First-principles data

RuCpEt(CO)2 adsorbed on Mo(110), with half a layer of O in threefold hollows (2×1), molecular adsorbate, areal density 0.89 nm⁻² | rev-vdW-DF2 (remark: not checked against measurements) | adsorption energy (negative if bound): -1.18 eV
SiMe3(NEt2) adsorbed on amorphous Si3N4 with 4.3 NH2 and 4.3 NH per nm², molecular adsorbate, areal density 0.86 nm⁻² | RPBE-D3//r2SCAN+rVV10 (remark: not checked against measurements; one small patch, and a learned potential made the glass; the surface is metastable, as it has a lower form) | adsorption energy (negative if bound): -0.86 eV
GeH4 adsorbed on the hydroxylated α-Al2O3 (0001) surface (15.3 bridging OH nm⁻²), molecular adsorbate, areal density 0.73 nm⁻² | ωB97M-V//r2SCAN+rVV10 (remark: not checked against measurements) | adsorption energy (negative if bound): -0.32 eV
SiPh(OMe)3 adsorbed on amorphous SiO2 with 4.1 Si-CH3 per nm², molecular adsorbate, areal density 0.69 nm⁻² | HSE06-D3//r2SCAN+rVV10 (remark: not checked against measurements; one small patch, and a learned potential made the glass) | adsorption energy (negative if bound): -1.04 eV
CF2 adsorbate on a clean amorphous InGaZnO4 substrate, molecular adsorbate, areal density 0.86 nm⁻² | rev-vdW-DF2//r2SCAN+rVV10 (remark: not checked against measurements; one small patch, and a learned potential made the glass; at best metastable, as a reacted form is lower in r2SCAN+rVV10; a bond of the surface opens) | adsorption energy (negative if bound): -2.79 eV
SiH3 adsorbed on Si(100)-(2×1) with one OH and one H per dimer, all OH on the same side of the row, molecular adsorbate, areal density 0.85 nm⁻² | rev-vdW-DF2//r2SCAN+rVV10 (remark: not checked against measurements; at best metastable, as a reacted form is lower in r2SCAN+rVV10; a bond of the surface opens) | adsorption energy (negative if bound): -0.84 eV
Hf(OiPr)4 adsorbed on amorphous HfO2 with 6.7 OH per nm², molecular adsorbate, areal density 0.42 nm⁻² | HSE06-D3//r2SCAN+rVV10 (remark: not checked against measurements; one small patch, and a learned potential made the glass; counts from the monomer, though the vapour can be largely dimers) | adsorption energy (negative if bound): -3.48 eV
CH3I adsorbed on Si-terminated MnP-type RhSi(011) (axes b < a < c) | optB88-vdW//rev-vdW-DF2 (remark: the same calculation in rev-vdW-DF2 missed its lab check) | adsorption energy (negative if bound): -0.71 eV | formation energy (against CH4(g), HI(g) and H2(g)): -0.08 eV
CO2 adsorbed on the Ir(111) surface precovered with 3.9 × 10^14 C atoms/cm², surface cell area 1.03 nm² | RPBE//rev-vdW-DF2 (remark: the same calculation in rev-vdW-DF2 missed its lab check on clean surfaces; the search may have missed a lower arrangement of the layer) | adsorption energy (negative if bound): 0.12 eV | change in adsorption energy from the clean surface (positive if weaker): 0.02 eV
CH2CCCCH2(ads) on CoSi2(110) with Co/Si termination | rev-vdW-DF2 (remark: this method missed its lab check) | adsorption energy (negative if bound): -3.30 eV | formation energy (against CH4(g) and H2(g)): 5.85 eV
CH3OH adsorbed on Rh(111) already carrying 6.0 CO adsorbates per square nanometre, surface cell area 1.01 nm² | r2SCAN+rVV10//rev-vdW-DF2 (remark: the same calculation in rev-vdW-DF2 missed its lab check on clean surfaces; the slab's lower magnetic state isn't used) | adsorption energy (negative if bound): -1.31 eV | change in adsorption energy from the clean surface (positive if weaker): -0.48 eV
HCHO(ads) on TiN(100) with N/Ti termination | r2SCAN+rVV10//rev-vdW-DF2 (remark: the same calculation in rev-vdW-DF2 missed its lab check) | adsorption energy (negative if bound): -1.66 eV | formation energy (against CH4(g), H2O(g) and H2(g)): 0.95 eV